First-principles data

Within r²SCAN, BAs (F-43m) with Cd on 6.25% of the B sites (2.3×10²¹ cm⁻³) (periodic array of neutral dopants, at the undoped r2SCAN lattice, no spin-orbit coupling) (remark: not checked against measurements) is found to have a hole Fermi energy (E_v − E_F) with the acceptors replaced by host atoms and their holes compensated by jellium of 0.593 eV.
γ-InSe (R3m) with Zn on 3.12% of the In sites (5.3×10²⁰ cm⁻³) (bulk layered crystal, periodic array of neutral dopants, site beside 3 Se and 1 In (in its layer's lower half, along z), at the undoped r2SCAN+rVV10 lattice, site symmetry 3m, no spin-orbit coupling) was studied in TASK on r²SCAN+rVV10 geometries (remark: not checked against measurements; another form is close in energy, and other methods may prefer it), where its hole Fermi energy (E_v − E_F) with the acceptors replaced by host atoms and their holes compensated by jellium equals 0.324 eV.
magnesium-doped InSb (F-43m) with a dopant concentration of 9.0×10²⁰ atoms/cm³ (6.25% of the indium replaced) (without spin-orbit coupling, r2SCAN+rVV10 cell size and shape kept as before doping, periodically spaced neutral dopants) was studied in LAK on r²SCAN geometries (remark: not checked against measurements), where its hole Fermi energy (E_v − E_F) with the acceptors replaced by host atoms and their holes compensated by jellium equals 0.303 eV.
GaP (F-43m) with Zn on 3.12% of the Ga sites (7.7×10²⁰ cm⁻³) (periodic array of neutral dopants, at the undoped r2SCAN lattice, no spin-orbit coupling) was studied in LAK on r²SCAN geometries (remark: not checked against measurements), where its depth of E_F below the valence-band edge for rigid undoped-host bands with the same hole count equals 0.208 eV and its g(E_F) of the undoped host in the rigid-band model at equal hole concentration equals 5.7e+21 per eV per cm³.
Within TASK on r²SCAN geometries, SiGe (space group F-43m) doped with 7.3×10²⁰ cm⁻³ V occupying 3.12% of the Ge sublattice (chemically ordered alloy, periodic neutral impurities, r2SCAN lattice of the undoped host, spin-orbit coupling neglected) (remark: not checked against measurements) is found to have a hole Fermi energy (E_v − E_F) with the acceptors replaced by host atoms and their holes compensated by jellium of 0.329 eV.